formula; symmetry; functional; result
LaRhIr; Imma; r²SCAN; "electric field gradient (EFG) Vzz at iridium nuclei -24.9 ×10²¹ V/m²; asymmetry parameter of the electric field gradient at Ir 0.14; Ir NQCC (absolute value) 492 MHz; highest Ir NQR frequency 247 MHz"
Gd3Ni2Hg2; Cmmm; r²SCAN; "electric field gradient (EFG) Vzz at mercury nuclei -12.4 ×10²¹ V/m²; asymmetry parameter of the electric field gradient at Hg 0.31"
Au2MnMgO6; C2/c; r²SCAN+U; "electric field gradient (EFG) Vzz at gold nuclei -7.79 ×10²¹ V/m²; asymmetry parameter of the electric field gradient at Au 0.53; Au NQCC (absolute value) 103 MHz; highest Au NQR frequency 53.8 MHz"
PtRu3Ti4; Pmmm; r²SCAN; "electric field gradient (EFG) Vzz at platinum nuclei 5.20 ×10²¹ V/m²; asymmetry parameter of the electric field gradient at Pt 0.22"
IrNiCa2O6; C2/m; r²SCAN+U; "electric field gradient (EFG) Vzz at iridium nuclei -2.51 ×10²¹ V/m²; asymmetry parameter of the electric field gradient at Ir 0.94; Ir NQCC (absolute value) 49.6 MHz; highest Ir NQR frequency 28.2 MHz"
Al5CuIrSr; Imm2; r²SCAN; "electric field gradient (EFG) Vzz at iridium nuclei 6.14 ×10²¹ V/m²; asymmetry parameter of the electric field gradient at Ir 0.39"
Sr2PtAuIn4; Amm2; r²SCAN; "electric field gradient (EFG) Vzz at platinum nuclei 9.44 ×10²¹ V/m²; asymmetry parameter of the electric field gradient at Pt 0.89; electric field gradient (EFG) Vzz at gold nuclei 7.35 ×10²¹ V/m²; asymmetry parameter of the electric field gradient at Au 0.92; Au NQCC (absolute value) 97.3 MHz; highest Au NQR frequency 55.0 MHz"
Zn15Pt2Sc2; R-3m; r²SCAN; "electric field gradient (EFG) Vzz at platinum nuclei 3.62 ×10²¹ V/m²; asymmetry parameter of the electric field gradient at Pt 0.00"